Computed values

MACE-MPA-0 (machine-learned potential) predicts that a neutral Ag vacancy defect (Vac_{Ag}) in CoAgAs₄ in #14 (24-atom cell, from the pure elements) has an energy of formation of -0.03 eV.
PBE+D3(BJ) gives a two-dimensional (2D) nanosheet of Ga₂SeS in #186 (2 layers) a theoretical minimum vertical band gap of 1.783 eV.
SCAN gives InGaAlAs₃ in #156 a theoretical widest band gap in the vicinity of the Fermi level of 0.398 eV and a theoretical energy separation between the highest filled and lowest empty states of 0.398 eV.
PET-MAD-S 1.6 (machine-learned potential) gives Ba₄Pt₂LiAuAs₄ in #44 an incompressibility of 56 GPa.
GGA-PBEsol predicts that Y₂O₃ in #167 (remark: doubtful: it includes the strain energy of another functional's geometry) has an enthalpy of formation of -3.64 eV atom⁻¹. Measurements on Y2O3 (cubic, Ia-3) find a formation enthalpy of -455.4 kcal/mol (298 K).
GGA-PBE predicts that a neutral Si vacancy (site 2 of 3) in Sn2GeSi3N8 in Pm (28-atom cell) has a net magnetic moment of the simulation cell (spin only) of 4 μB and a maximum atom-resolved spin moment of 0.589 μB.
LDA gives a (100)-oriented surface of TaNbN in #129 (7.8 Å film) a work function of 3.95 eV.
GGA-PBEsol gives a Sc substitutional on Ca (Sc_{Ca}) (site 1 of 2) in Ca₃MnO₄ in #12 (under +0.5% of biaxial strain in the (010) plane ({110} on the underlying cubic axes), 16.7% Sc) a unit-cell edge length a of 10.98 Å, a b of 3.239 Å, a cell length c of 5.771 Å, a doped-site bond distance d_avg, averaged over the 6 nearest neighbours of 2.204 Å and a volume change per atom of -1.947 %.
GGA-PBEsol predicts that Al4PSbAs2 in Pm (remark: doubtful) has an electron effective mass m* of 0.28 m_e.
HSEsol predicts that a neutral Mo vacancy in 2H-MoTe2 in P63/mmc (under +1% of biaxial strain in the (0001) plane, 24-atom cell) has a theoretical energy separation between the highest filled and lowest empty states of 0.025 eV.
PET-OMat-S (machine-learned potential) gives a (110)-oriented surface of CoNiAl₂ in #123 (4.1 Å film) a surface formation energy of 1.84 J m⁻².
r²SCAN gives a (110)-oriented slab of CdGeAs₂ (about 8 Å thick (on the ordered crystal's own axes), with N for the outermost As) an electron affinity (EA) of 4.32 eV.
GGA-PBEsol gives MoPtNi in Imm2 a mean density of states in a window of roughly ±0.2 eV centred on EF of 0.667 states/eV per atom and an average vF of 4.234 10⁵ m/s.
GGA-PBEsol gives a neutral Ga-on-As antisite in zinc-blende GaAs in F-43m (32-atom cell) (remark: doubtful: the moment doesn't fit the electron count, so bands are partly filled on this k-mesh) a net magnetic moment of the simulation cell (spin only) of 0.887 μB and a maximum atom-resolved spin moment of 0.121 μB.
LDA predicts that Si₃CGe₂ in #8 has a mean density of states in a window of roughly ±0.4 eV centred on EF of 0.082 states/eV per atom.
r²SCAN predicts that a sheet of CrBr3 in R-3 (1 layer) has an ionization potential of 6.96 eV.
MACE-MPA-0 (machine-learned potential) predicts that PtPdRu₂Ni₂Si₃ in #38 has a mean atomic volume of 12.9 Å³/atom.
GGA-PBE gives HfSn₃S₅Se₂Te in #1 a Hf–neighbour distance averaged over the 6 closest atoms of 2.663 Å.
HSE03 predicts that a two-dimensional (2D) nanosheet of Sb₂Te₃ in #62 (2 layers) has an electron affinity (EA) of 4.05 eV.
GGA-PBE predicts that BaPb₃S₂O₁₀ in #8 has a Pb–neighbour distance averaged over the 3 closest atoms of 2.371 Å and a Ba–neighbour distance averaged over the 3 closest atoms of 2.720 Å.
PBE+D2 gives a (111)-oriented surface of L12 LiAl₃ (11.6 Å film) a theoretical energy band gap of 0.00 eV.
GGA-PBE predicts that the neutral C interstitial (Cᵢ) in HfZr₃N₄ in #139 (32-atom cell) has a largest displacement magnitude among host-lattice atoms of 1.406 Å.
GGA-PBEsol predicts that a Sn substitutional on Ni (Sn_{Ni}) (site 2 of 2) in MgNi₄S₈ in #166 (1 in 8) has a net magnetic moment of the simulation cell (spin only) of 0.897 μB and a maximum atom-resolved spin moment of 0.458 μB.
PET-MAD-S 1.6 (machine-learned potential) predicts that PbSi2N4 in R3m has an elastic stiffness coefficient c44 of 86.82 GPa and a highest Gamma-point phonon wavenumber of the calculated cell of 891.5 1/cm.
GGA-PBE predicts that a (110)-oriented surface of ZrTiSi₄ in #22 (8.6 Å film) has a surface formation energy of 1.98 J m⁻².
GGA-PBEsol predicts that a two-dimensional (2D) nanosheet of PbSe in #63 (2 layers) has an electron affinity (EA) of 3.47 eV. In experiments on PbSe (Fm-3m), the electron affinity is 4.2 eV.
MS2 predicts that the (11-20) surface of GaAl2P3 in P3m1 (3.9 Å film) has an ionization potential of 6.20 eV.
HSE06@PBE predicts that a two-dimensional (2D) nanosheet of WMoS₄ in #6 (1 layer) has an ionization potential of 5.99 eV.
GGA-PBE gives a neutral Se-on-W antisite defect (Se_{W}) in WMoSe₄ in #187 (24-atom cell) a net magnetic moment of the simulation cell (spin only) of 0.000 μB and a maximum atom-resolved spin moment of 0.000 μB.
PBE+D3(BJ) predicts that a two-dimensional (2D) nanosheet of In₂TeSe in #160 (2 layers) (remark: doubtful) has an ionization potential of 5.06 eV.
rev-vdW-DF2 predicts that a two-dimensional (2D) nanosheet of Fe₂SSe in #99 (3 layers) (remark: doubtful) has a cleavage energy Ecl of 0.41 J m⁻².
GGA-PBE predicts that a (100)-oriented surface of Co₂NiCu in #139 (6.9 Å film) has a theoretical energy band gap of 0.00 eV.